Calculated properties

compound & symmetry & system & theory & result \\
\hline
VNbWC3 & I4mm & +1.5% uniaxial strain along [100], other dimensions held & PET-MAD-S 1.6 (machine-learned potential) & E(ε) − E(0) 3.213 meV atom⁻¹; σ (uniaxial, tension positive) 6.585 GPa \\
AlGa$_{2}$N$_{2}$P & Imm2 & ε$_{biax}$ = +1% in the (100) plane & WC & E(ε) − E(0) 2.548 meV atom⁻¹; average in-plane normal stress (+ tensile, − compressive) 3.031 GPa \\
Pb2MgSnTe4 & R3m & -1% biaxial strain in the (11-20) plane & r²SCAN & E(ε) − E(0) 1.654 meV atom⁻¹; average in-plane normal stress (+ tensile, − compressive) -0.828 GPa \\
PtBa$_{3}$O$_{4}$ & I4/mmm & ε$_{biax}$ = -0.5% in the (001) plane & BEEF-vdW & E(ε) − E(0) 0.889 meV atom⁻¹; average in-plane normal stress (+ tensile, − compressive) -1.409 GPa \\
GaInBP$_{3}$ & P3m1 & -3% axial strain in the [0001] direction & GGA-PBEsol & E(ε) − E(0) 10.50 meV atom⁻¹; σ (uniaxial, tension positive) -5.881 GPa \\
FePt2Ni & P4/mmm & +1% biaxial strain in the (001) plane & EAM (force field) & E(ε) − E(0) 0.851 meV atom⁻¹; average in-plane normal stress (+ tensile, − compressive) 1.019 GPa \\
AlIn$_{2}$ScN$_{4}$ & Cmmm & [001] axis strained by -3%, remaining dimensions unchanged & PET-MAD-S 1.6 (machine-learned potential) & E(ε) − E(0) 13.32 meV atom⁻¹; σ (uniaxial, tension positive) -13.19 GPa \\
Al$_{4}$AuPt$_{5}$Ca$_{2}$ & Cmmm & -0.75% axial strain in the [001] direction & WC & E(ε) − E(0) 0.681 meV atom⁻¹; σ (uniaxial, tension positive) -1.740 GPa \\